DFT results

r2SCAN run on Si-I, hydrogen–aluminum defect pair (H_i–Al_Si), charge 0, Cs symmetry, local vibrational mode: the 2nd highest of 2 (remark: less sure, as it changed much in a smaller cell) finished: fraction of the mode's kinetic energy localized on the defect's H atom = 0.82, kinetic energy distribution (KED) fraction for one silicon atom 1.51 Å from the defect's hydrogen = 0.10, fraction of the mode's kinetic energy localized on the defect's Al atom = 0.07, angle between ⟨111⟩ and the displacement of the defect H atom = 25 deg
r2SCAN run on c-In2O3, silicon–nitrogen defect pair (Si_In–N_O), charge 0, C1 symmetry, local vibrational mode: the 7th highest of 7 found about its light atoms, mostly of atoms other than the defect's N and Si, in a phonon gap (remark: the structure may be metastable in r2SCAN; may lie within the host's longitudinal optical band) finished: fractional contribution to the mode's kinetic energy from the larger contributor of 2 oxygen atoms 1.72 Å from the defect's silicon = 0.20, fraction of the mode's kinetic energy on an O atom 1.72 Å from the defect's Si (smaller fraction of 2 such atoms) = 0.11, fractional contribution to the kinetic energy of the mode from one oxygen atom located 1.71 Å from the defect silicon = 0.11, fraction of the mode's kinetic energy localized on the defect's Si atom = 0.04, fractional contribution to the kinetic energy of the mode from one indium atom located 2.21 Å from the defect nitrogen = 0.04, kinetic energy fraction of the mode localized on an O atom near the defect = 0.03